With PET-MAD-S 1.6 (machine-learned potential), we obtain for a (101)-oriented surface of F1 H1 Sr1 in P4/nmm (slab thickness = 13.3 Å) a surface formation energy of 0.4 J/m2. With DFT-PBEsol, we obtain for As3 Cs1 K1 in Fmmm (remark: doubtful: the gap is so narrow that the bands may be crossed or inverted) a theoretical band gap E_g of 0.1 eV. With DFT-PBEsol, we obtain for Br substituting for Te (next to 1 V and 2 Zr) in a sheet of ZrVTe4 (1 in 24) (remark: doubtful) a cell spin magnetic moment of 8.684 μB. With BEEF-vdW, we obtain for P replacing S (P_S) (site 2 of 2) in S2 Se4 Zr3 in P3m1 (x_P = 25%) (remark: doubtful) a cell spin magnetic moment of 0.101 μB and a largest atomic spin magnetic moment of 0.025 μB.